Simulation summary

formula & system & functional & remark & result \\
\hline
low-density a-InGaZnO$_{4}$ (ρ = 5.24 g/cm³) & O atom (bonded to 2 In and 1 Zn; 3.95 Å from the defect) at interstitial H (charge -1; as a hydroxyl; nearest metals Zn at 2.4 Å, Zn at 2.4 Å, Ga at 2.7 Å, In at 3.0 Å and Zn at 3.4 Å) & r2SCAN & not checked against measurements; a learned potential made the glass; metals trap two of the electrons, and in HSE06 such forms are almost never as stable as charge +1; includes a lasting rearrangement of the glass; without the cell's charged background, about 0.2 eV higher per unit of positive charge; with the core hole its sign may differ & initial-state O 1s binding energy relative to the average for oxygen in the defect-free film -0.47 eV; O 1s BE shift (initial state only, same atom, defective minus pristine) -0.25 eV \\
amorphous In-Ga oxide (In:Ga = 1:5) & O atom (bonded to 3 Ga; 3.75 Å from the defect) at interstitial H (charge +1; as a hydroxyl; nearest metals Ga at 2.3 Å, Ga at 2.4 Å, Ga at 2.5 Å, Ga at 2.8 Å and Ga at 3.4 Å) & r2SCAN & not checked against measurements; a learned potential made the glass; includes a lasting rearrangement of the glass; without the cell's charged background, about 0.2 eV higher per unit of positive charge; with the core hole its sign may differ & initial-state O 1s binding energy relative to the average for oxygen in the defect-free film 0.83 eV; O 1s BE shift (initial state only, same atom, defective minus pristine) 0.41 eV \\
amorphous indium-zinc oxide (2:1 In:Zn) & O atom (bonded to 2 In and 2 Zn; 3.09 Å from the defect) at an O vacancy holding one H (charge +1; as H on metal; the missing O was bonded to 2 In and 2 Zn; nearest metals In at 2.1 Å, Zn at 2.2 Å, Zn at 2.6 Å, In at 2.6 Å and Zn at 3.3 Å) & r2SCAN & not checked against measurements; a learned potential made the glass; without the cell's charged background, about 0.2 eV higher per unit of positive charge; with the core hole its sign may differ & initial-state O 1s binding energy relative to the average for oxygen in the defect-free film 0.54 eV; O 1s BE shift (initial state only, same atom, defective minus pristine) 0.27 eV \\
amorphous indium-zinc oxide (1:3 In:Zn) & O atom (bonded to 2 In and 2 Zn; 3.97 Å from the defect) at interstitial H (charge -1; as H on metal; nearest metals Zn at 1.8 Å, Zn at 1.9 Å, In at 2.1 Å, Zn at 2.9 Å and Zn at 3.0 Å) & r2SCAN & not checked against measurements; a learned potential made the glass; usually not the lowest form at this charge; without the cell's charged background, about 0.2 eV higher per unit of positive charge; with the core hole its sign may differ & initial-state O 1s binding energy relative to the average for oxygen in the defect-free film -0.11 eV; O 1s BE shift (initial state only, same atom, defective minus pristine) -0.06 eV \\
amorphous indium-zinc oxide (1:2 In:Zn) & O atom (bonded to 2 In and 2 Zn; 2.72 Å from the defect) at an O vacancy (charge 0; the missing O was bonded to 2 In and 2 Zn; nearest metals In at 1.5 Å, Zn at 1.9 Å, In at 2.6 Å, Zn at 3.0 Å and Zn at 3.0 Å) & r2SCAN & not checked against measurements; a learned potential made the glass; with the core hole its sign may differ & initial-state O 1s binding energy relative to the average for oxygen in the defect-free film 0.75 eV; O 1s BE shift (initial state only, same atom, defective minus pristine) -0.01 eV \\
In-Ga-Zn oxide (amorphous, 1:1:2 metal atomic ratio) & O atom (bonded to 1 In, 1 Ga and 1 Zn; 3.51 Å from the defect) at interstitial H (charge +1; as a hydroxyl; nearest metals Ga at 2.4 Å, Ga at 2.6 Å, In at 2.8 Å, Zn at 3.1 Å and In at 3.3 Å) & r2SCAN & not checked against measurements; a learned potential made the glass; without the cell's charged background, about 0.2 eV higher per unit of positive charge; with the core hole its sign may differ & initial-state O 1s binding energy relative to the average for oxygen in the defect-free film -0.28 eV; O 1s BE shift (initial state only, same atom, defective minus pristine) 0.00 eV \\
In-Ga-Zn oxide (amorphous, 4:1:1 metal atomic ratio) & O atom (bonded to 2 In and 1 Ga; 2.90 Å from the defect) at an O vacancy (charge +2; the missing O was bonded to 3 In and 1 Ga; nearest metals In at 2.2 Å, In at 2.4 Å, Ga at 2.6 Å, In at 2.8 Å and In at 3.8 Å) & r2SCAN & not checked against measurements; a learned potential made the glass; without the cell's charged background, about 0.2 eV higher per unit of positive charge; with the core hole its sign may differ & initial-state O 1s binding energy relative to the average for oxygen in the defect-free film -0.12 eV; O 1s BE shift (initial state only, same atom, defective minus pristine) -0.07 eV \\
amorphous In-Ga-Zn oxide (In:Ga:Zn = 2:1:3) & O atom (of a hydroxyl; neighbours Zn at 2.16 Å (which has 6 O), In at 2.19 Å (5 O), Zn at 2.28 Å (5 O); H at 0.974 Å; 0.97 Å from the defect) at interstitial H (charge -1; as a hydroxyl; nearest metals Zn at 2.5 Å, Zn at 2.5 Å, Zn at 2.6 Å, In at 2.7 Å and In at 2.7 Å) & r2SCAN & not checked against measurements; a learned potential made the glass; metals trap two of the electrons, and in HSE06 such forms are almost never as stable as charge +1; includes a lasting rearrangement of the glass; without the cell's charged background, about 0.2 eV higher per unit of positive charge; with the core hole its sign may differ & initial-state O 1s binding energy relative to the average for oxygen in the defect-free film 0.20 eV; O 1s BE shift (initial state only, same atom, defective minus pristine) 0.56 eV \\
amorphous gallium-zinc oxide (2:1 Ga:Zn) & O atom (bonded to 3 Ga; 3.82 Å from the defect) at an O vacancy (charge +2; the missing O was bonded to 3 Ga; nearest metals Ga at 2.0 Å, Ga at 2.2 Å, Ga at 2.4 Å, Zn at 3.1 Å and Ga at 3.1 Å) & r2SCAN & not checked against measurements; a learned potential made the glass; without the cell's charged background, about 0.2 eV higher per unit of positive charge; with the core hole its sign may differ & initial-state O 1s binding energy relative to the average for oxygen in the defect-free film 1.11 eV; O 1s BE shift (initial state only, same atom, defective minus pristine) 0.70 eV \\
am-In$_{2}$O$_{3}$ & O atom (neighbours In at 2.12 Å (which has 5 O), In at 2.15 Å (6 O), In at 2.19 Å (5 O), In at 2.20 Å (5 O)), melt-quench model no. 4, without defects & r2SCAN & not checked against measurements; a learned potential made the glass & initial-state O 1s binding energy relative to the average for oxygen in the defect-free film 0.51 eV \\
In-Ga-Zn oxide (amorphous, 2:1:1 metal atomic ratio) & O atom (bonded to 3 In and 1 Zn; 3.76 Å from the defect) at interstitial H (charge +1; as a hydroxyl; nearest metals Ga at 2.5 Å, In at 2.6 Å, In at 2.6 Å, Zn at 2.8 Å and In at 2.9 Å) & r2SCAN & not checked against measurements; a learned potential made the glass; without the cell's charged background, about 0.2 eV higher per unit of positive charge; with the core hole its sign may differ & initial-state O 1s binding energy relative to the average for oxygen in the defect-free film 0.19 eV; O 1s BE shift (initial state only, same atom, defective minus pristine) 0.00 eV \\
amorphous indium-gallium oxide (1:1 In:Ga) & O atom (bonded to 2 In and 1 Ga; 2.48 Å from the defect) at interstitial H (charge -1; as H on metal; nearest metals Ga at 1.7 Å, In at 2.0 Å, In at 2.7 Å, Ga at 3.0 Å and In at 3.6 Å) & r2SCAN & not checked against measurements; a learned potential made the glass; usually not the lowest form at this charge; without the cell's charged background, about 0.2 eV higher per unit of positive charge; with the core hole its sign may differ & initial-state O 1s binding energy relative to the average for oxygen in the defect-free film 0.17 eV; O 1s BE shift (initial state only, same atom, defective minus pristine) 0.17 eV \\
amorphous In-Ga-Zn oxide (In:Ga:Zn = 1:2:1) & O atom (bonded to 1 Ga and 2 Zn; 2.84 Å from the defect) at an O vacancy (charge 0; the missing O was bonded to 3 Ga; nearest metals Ga at 1.5 Å, Ga at 1.7 Å, Ga at 2.6 Å, Ga at 3.4 Å and Zn at 3.4 Å) & r2SCAN & not checked against measurements; a learned potential made the glass; with the core hole its sign may differ & initial-state O 1s binding energy relative to the average for oxygen in the defect-free film -0.40 eV; O 1s BE shift (initial state only, same atom, defective minus pristine) 0.15 eV \\
amorphous In-Ga-Zn oxide (In:Ga:Zn = 5:1:3) & O atom (neighbours Ga at 1.95 Å (which has 4 O), In at 2.10 Å (6 O), In at 2.12 Å (6 O); 3.27 Å from the defect) at an O vacancy (charge 0; the missing O was bonded to 1 Ga and 2 Zn; nearest metals Ga at 1.6 Å, Zn at 1.7 Å, Zn at 1.7 Å, Zn at 3.0 Å and Zn at 3.2 Å) & r2SCAN & not checked against measurements; a learned potential made the glass; with the core hole its sign may differ & initial-state O 1s binding energy relative to the average for oxygen in the defect-free film -0.05 eV; O 1s BE shift (initial state only, same atom, defective minus pristine) -0.20 eV \\
amorphous In-Ga-Zn oxide (In:Ga:Zn = 5:1:6) & O atom (neighbours Ga at 1.88 Å (which has 4 O), In at 2.11 Å (5 O), In at 2.25 Å (6 O); 3.24 Å from the defect) at an O vacancy holding one H (charge -1; as H on metal; the missing O was bonded to 2 In and 2 Zn; nearest metals Zn at 2.0 Å, Zn at 2.1 Å, In at 2.1 Å, In at 2.3 Å and In at 3.7 Å) & r2SCAN & not checked against measurements; a learned potential made the glass; metals trap two of the electrons, and in HSE06 such forms are almost never as stable as charge +1; includes a lasting rearrangement of the glass; without the cell's charged background, about 0.2 eV higher per unit of positive charge; with the core hole its sign may differ & initial-state O 1s binding energy relative to the average for oxygen in the defect-free film 0.01 eV; O 1s BE shift (initial state only, same atom, defective minus pristine) -0.42 eV \\
amorphous indium-zinc oxide (1:1 In:Zn) & O atom (bonded to 2 In and 2 Zn; 2.90 Å from the defect) (the higher in shift of 2 such) at an O vacancy holding two H (charge 0; as two H on metals; the missing O was bonded to 4 In; nearest metals In at 2.1 Å, In at 2.1 Å, In at 2.3 Å, In at 2.5 Å and In at 3.5 Å) & r2SCAN & not checked against measurements; a learned potential made the glass; includes a lasting rearrangement of the glass; with the core hole its sign may differ & initial-state O 1s binding energy relative to the average for oxygen in the defect-free film 0.14 eV; O 1s BE shift (initial state only, same atom, defective minus pristine) -0.10 eV \\
In-Ga-Zn oxide (amorphous, 2:2:1 metal atomic ratio) & O atom (bonded to 2 In, 1 Ga and 1 Zn; 2.95 Å from the defect) at interstitial H (charge -1; as H on metal; nearest metals In at 1.7 Å, Ga at 2.5 Å, Ga at 2.6 Å, Ga at 3.3 Å and Ga at 3.3 Å) & r2SCAN & not checked against measurements; a learned potential made the glass; the structure isn't a minimum in HSE06; usually not the lowest form at this charge; without the cell's charged background, about 0.2 eV higher per unit of positive charge; with the core hole its sign may differ & initial-state O 1s binding energy relative to the average for oxygen in the defect-free film 0.67 eV; O 1s BE shift (initial state only, same atom, defective minus pristine) -0.29 eV \\
amorphous indium-zinc oxide (5:1 In:Zn) & O atom (of a hydroxyl; neighbours In at 2.10 Å (which has 4 O), In at 2.29 Å (6 O), In at 2.38 Å (6 O); H at 1.002 Å; 1.0 Å from the defect) at interstitial H (charge +1; as a hydroxyl; nearest metals In at 2.5 Å, In at 2.7 Å, In at 2.8 Å, In at 2.8 Å and In at 2.9 Å) & r2SCAN & not checked against measurements; a learned potential made the glass; without the cell's charged background, about 0.2 eV higher per unit of positive charge; with the core hole its sign may differ & initial-state O 1s binding energy relative to the average for oxygen in the defect-free film 0.92 eV; O 1s BE shift (initial state only, same atom, defective minus pristine) 1.35 eV \\
In-Ga-Zn oxide (amorphous, 3:1:2 metal atomic ratio) & O atom (bonded to 1 Ga and 2 Zn; to 2 Ga and 1 Zn without the defect; 2.90 Å from the defect) at an O vacancy holding one H (charge +1; as H on metal; the missing O was bonded to 1 In, 1 Ga and 2 Zn; nearest metals Ga at 1.7 Å, In at 2.2 Å, Zn at 2.9 Å, Zn at 3.0 Å and Zn at 3.0 Å) & r2SCAN & not checked against measurements; a learned potential made the glass; includes a lasting rearrangement of the glass; without the cell's charged background, about 0.2 eV higher per unit of positive charge; with the core hole its sign may differ & initial-state O 1s binding energy relative to the average for oxygen in the defect-free film -0.01 eV; O 1s BE shift (initial state only, same atom, defective minus pristine) -0.05 eV \\
amorphous In-Ga-Zn oxide (In:Ga:Zn = 1:3:6) & O atom (bonded to 1 Ga and 2 Zn; to 1 Ga and 3 Zn without the defect; 2.89 Å from the defect) at interstitial H (charge -1; as a hydroxyl; nearest metals Zn at 2.3 Å, Zn at 2.4 Å, Ga at 2.4 Å, Zn at 2.7 Å and Zn at 2.9 Å) & r2SCAN & not checked against measurements; a learned potential made the glass; metals trap two of the electrons, and in HSE06 such forms are almost never as stable as charge +1; without the cell's charged background, about 0.2 eV higher per unit of positive charge; with the core hole its sign may differ & initial-state O 1s binding energy relative to the average for oxygen in the defect-free film 0.28 eV; O 1s BE shift (initial state only, same atom, defective minus pristine) -0.24 eV \\
amorphous gallium-zinc oxide (1:5 Ga:Zn) & O atom (bonded to 4 Zn; 3.80 Å from the defect) at interstitial H (charge +1; as a hydroxyl; nearest metals Zn at 2.4 Å, Zn at 2.5 Å, Zn at 2.5 Å, Zn at 2.6 Å and Zn at 2.6 Å) & r2SCAN & not checked against measurements; a learned potential made the glass; without the cell's charged background, about 0.2 eV higher per unit of positive charge; with the core hole its sign may differ & initial-state O 1s binding energy relative to the average for oxygen in the defect-free film 0.38 eV; O 1s BE shift (initial state only, same atom, defective minus pristine) 0.04 eV \\
am-Ga$_{2}$O$_{3}$ & O atom (bonded to 3 Ga; 2.80 Å from the defect) at an O vacancy holding one H (charge -1; as H on metal; the missing O was bonded to 3 Ga; nearest metals Ga at 1.7 Å, Ga at 1.9 Å, Ga at 2.3 Å, Ga at 3.4 Å and Ga at 3.6 Å) & r2SCAN & not checked against measurements; a learned potential made the glass; metals trap two of the electrons, and in HSE06 such forms are almost never as stable as charge +1; without the cell's charged background, about 0.2 eV higher per unit of positive charge; with the core hole its sign may differ & initial-state O 1s binding energy relative to the average for oxygen in the defect-free film 0.21 eV; O 1s BE shift (initial state only, same atom, defective minus pristine) 0.03 eV \\
amorphous indium-gallium oxide (3:1 In:Ga) & O atom (bonded to 1 In and 2 Ga; 3.01 Å from the defect) at an O vacancy holding one H (charge +1; as H on metal; the missing O was bonded to 1 In and 2 Ga; nearest metals Ga at 2.1 Å, In at 2.3 Å, Ga at 2.7 Å, Ga at 3.3 Å and In at 3.5 Å) & r2SCAN & not checked against measurements; a learned potential made the glass; without the cell's charged background, about 0.2 eV higher per unit of positive charge; with the core hole its sign may differ & initial-state O 1s binding energy relative to the average for oxygen in the defect-free film -0.08 eV; O 1s BE shift (initial state only, same atom, defective minus pristine) 0.22 eV \\
In-Ga-Zn oxide (amorphous, 1:4:1 metal atomic ratio) & O atom (bonded to 2 Ga and 1 Zn; 2.13 Å from the defect) at interstitial H (charge +1; as a hydroxyl; nearest metals Ga at 2.3 Å, Zn at 2.5 Å, Ga at 2.5 Å, Ga at 2.5 Å and Zn at 2.8 Å) & r2SCAN & not checked against measurements; a learned potential made the glass; without the cell's charged background, about 0.2 eV higher per unit of positive charge; with the core hole its sign may differ & initial-state O 1s binding energy relative to the average for oxygen in the defect-free film -0.10 eV; O 1s BE shift (initial state only, same atom, defective minus pristine) 0.21 eV \\